{"formula": "PtPdNi2", "sg": "R3m", "case": "(11-20) surface, 8.0 Å film", "xc": "HSE06", "DOS near EF (about ±0.2 eV) [states/eV per atom]": 0.260, "electron spin polarization in an energy window around EF [%]": -28.29, "maximum atom-resolved spin moment [Bohr magnetons]": 1.454}
{"formula": "CoCu2Al", "case": "(11-20) film, about 8 Å thick, with In for the outermost Al", "xc": "HSE06", "DOS near EF (about ±0.2 eV) [states/eV per atom]": 0.206, "electron spin polarization in an energy window around EF [%]": -7.95, "maximum atom-resolved spin moment [Bohr magnetons]": 2.004}
{"formula": "PdSeTe(010) surface", "sg": "P21/m", "case": "5.9 Å slab", "xc": "PBEsol", "DOS near EF (about ±0.2 eV) [states/eV per atom]": 0.369}
{"formula": "RhCu4Zn5", "sg": "P4/mmm", "case": "(101) surface, 11.6 Å film", "xc": "vdW-DF-cx", "remark": "doubtful", "DOS near EF (about ±0.2 eV) [states/eV per atom]": 0.313}